First-principles data

Q: What does r²SCAN on HSE06 geometries give for a Ti_Hf center in ferroelectric orthorhombic HfO2 (charge -1, spin 1/2, about C1 symmetry, nucleus: O with 2 Hf at 2.01 to 2.10 Å and 1 Ti at 2.11 Å, 2.11 Å from the atom with the most spin) (remark: the electron may be partly the host's own; in a test radical the isotropic part was over 25% off the all-electron value)?
A: The isotropic part of the ¹⁷O hyperfine tensor is 1.07 MHz and the anisotropic part b of the ¹⁷O hyperfine interaction (A∥ = a_iso + 2b) is -1.27 MHz.